Calculated properties

We ran r2SCAN meta-GGA on rhombohedral Ge2 Mn3 V2 [R3m] and found that its ΔE_f is -0.2 eV per atom. We ran r2SCAN+rVV10 on orthorhombic B1 F6 In3 [Cmcm] and found that its ΔE_f is -2.3 eV per atom.